Computed values

| Formula | Space group | Theory | Formation energy [eV per atom] |
|---|---|---|---|
| tetragonal Hf2ZrSiO8 | I-4m2 | MACE-MPA-0 (machine-learned potential) | -3.29 |